First-principles data

| Formula | Space group | Theory | Result |
|---|---|---|---|
| ZnHg$_{5}$S$_{2}$Te$_{4}$ | P3m1 | Stillinger-Weber (force field) | volume per atom 29.6 Å^3/atom |
| HgMg$_{2}$Se$_{2}$Te | Cmc2$_{1}$ | DFT-HSE06 | electron band mass 0.17 m_e |